OH-terminated amorphous InGaZnO4 (6.9 OH nm⁻²), band of the bend of OH bonded to Ga and In (the highest in wavenumber of 4 such; one mode per cell) at the reacting site before the step O-SiH2(NEt2)* + H2O → O-SiH2(OH)* + HNEt2 (earlier: SiH2(NEt2)2 binds at O-H and loses NEt2 as HNEt2), simulation cell of 1.2 nm² | r²SCAN+rVV10 (remark: such values missed their lab check in r2SCAN+rVV10; one small patch, and a learned potential made the glass) | harm. freq. 1164 cm-1
OH-terminated amorphous SiO2 (4.1 OH nm⁻²), band of the Si-O stretch of OH bonded to Hf and Si (one mode per cell) at the reacting site after the step O-H* + O-Hf(OMe)3* → (O)2Hf(OMe)2* + MeOH (earlier: Hf(OMe)4 monomer binds at O-H and loses OMe as MeOH), simulation cell of 1.5 nm² | r²SCAN+rVV10 (remark: such values missed their lab check in r2SCAN+rVV10; one small patch, and a learned potential made the glass; the product may have lower forms) | harm. freq. 829 cm-1 | harmonic freq. (deuterated, H → D) 814 cm-1
hydroxylated (-111)-oriented monoclinic HfO2 surface with 2.3 × 10¹⁴ terminal and 2.3 × 10¹⁴ bridging OH per cm², band of the C-C stretch of CH3 bonded to C (2 modes per cell) at the reacting site after the step O-H* + GaEt3 → O-GaEt2* + C2H6, simulation cell of 1.3 nm² | r²SCAN+rVV10 (remark: such values missed their lab check in r2SCAN+rVV10; the product may have lower forms) | intensity-weighted centroid of the harmonic frequencies 1023 cm-1 | harmonic freq. (deuterated, H → D) 884 cm-1
hexagonal gallium nitride, B substitutional on Ga next to a Ca substitutional on Ga, charge -1, Cs symmetry, local vibrational mode: the 7th highest of 8 found about its light atoms, in a phonon gap | r2SCAN meta-GGA (remark: its lab check passed, but had no case like this; the structure may be metastable in r2SCAN) | harm. freq. 450 cm-1 | mode wavenumber in the harmonic approximation (defect B as B-10 rather than B-11) 454 cm-1
uncovered (110) face of molybdenum, band of the antisymmetric deformation of CH3 bonded to N (the higher in wavenumber of 2 such; 2 modes per cell) at the reacting site before the step NMe2* → MeN=CH2* + H* (earlier: NMe2 is adsorbed alone), simulation cell of 1.1 nm² | r²SCAN+rVV10 (remark: such values missed their lab check in r2SCAN+rVV10) | intensity-weighted centroid of the harmonic frequencies 1477 cm-1 | harmonic freq. (deuterated, H → D) 1069 cm-1
(0001)-oriented β-Si3N4 with 6.0 NH2 and 6.0 NH surface species per nm², band of the rock of CH2 bonded to C and N (mixed with the rock of CH3 bonded to C; the lower in wavenumber of 2 such; one mode per cell) at the reacting site after the step N-Hf(NH2)(NEtMe)2* + NH3 → N-Hf(NH2)2(NEtMe)* + HNEtMe (earlier: Hf(NEtMe)4 binds at N-H and loses NEtMe as HNEtMe, then NH3 replaces the grafted group's NEtMe with NH2, releasing HNEtMe), simulation cell of 1.5 nm² | GGA-PBEsol (remark: such values missed their lab check in r2SCAN+rVV10; the product may have lower forms) | harm. freq. 770 cm-1
uncovered (0001) face of ruthenium, band of the torsion of CH3 bonded to three Ru (one mode per cell) at the reacting site after the step NMe2* → NMe* + CH3* (earlier: NMe2 is adsorbed alone), simulation cell of 1.0 nm² | rev-vdW-DF2 (remark: such values missed their lab check in r2SCAN+rVV10; the product may have lower forms) | harm. freq. 474 cm-1
Ge(100)-(2×1):H with one H bonded to each Ge of every dimer, band of the N-C stretch of CH3 bonded to N (mixed with the C-C stretch of CH3 bonded to C; the lower in wavenumber of 2 such; 3 modes per cell) at the reacting site after the step Ge-H* + Hf(NEtMe)4 → Ge-Hf(NEtMe)3* + HNEtMe, simulation cell of 1.3 nm² | rev-vdW-DF2 (remark: the product may have lower forms) | intensity-weighted centroid of the harmonic frequencies 992 cm-1
bare Ir(111), band of the skeletal bend at C bonded to three Ir and O (mixed with the antisymmetric Ir-C stretch of C bonded to three Ir and O; skeletal bend at Ir bonded to C and 9 Ir; one mode per cell) at the reacting site after the step CoCp(CO)2 → Co(C5H5)(CO)* + CO*, 1.0 nm² cell | GGA-PBEsol (remark: such values missed their lab check in r2SCAN+rVV10; the product may have lower forms) | harm. freq. 334 cm-1
clean Si(001)-2×1, band of the symmetric Si-Cl stretch of Cl bonded to Si (mixed with the Ge-Si stretch of Si bonded to three Cl and Ge; one mode per cell) at the reacting site after the step SiHCl3(g) → SiCl3* + H* (at the two atoms of one dimer (bare Ge and bare Ge)), 2.4 nm² cell | r²SCAN+rVV10 (remark: the product may have lower forms) | harm. freq. 514 cm-1 | harmonic freq. (deuterated, H → D) 514 cm-1
cubic BAs (F-43m), Be on B's site next to interstitial H, charge 0, Cs symmetry, local vibrational mode: the 3rd highest of 5 | HSE06 at r²SCAN's lattice (remark: may lie within the host's longitudinal optical band) | ω_harm (64-site cell, 1 k-point) 761 cm-1
hydroxylated α-Al2O3(0001), with 15.3 bridging OH per nm², band of the Hf-O stretch of O bonded to two Al and Hf (mixed with the Al-O stretch of O bonded to two Al and Hf; one mode per cell) at the reacting site before the step O-H* + O-HfCl3* → (O)2HfCl2* + HCl (earlier: HfCl4 binds at O-H and loses Cl as HCl), 1.4 nm² cell | GGA-PBEsol (remark: such values missed their lab check in r2SCAN+rVV10) | harm. freq. 736 cm-1
wurtzite aluminum nitride (P6_3mc), Ca substitutional on Al next to H in an interstitial position, charge 0, Cs symmetry, local vibrational mode: the 3rd highest of 3, a bend or wag of H across its bond to N | RPBE at r²SCAN's lattice | harm. freq. 989 cm-1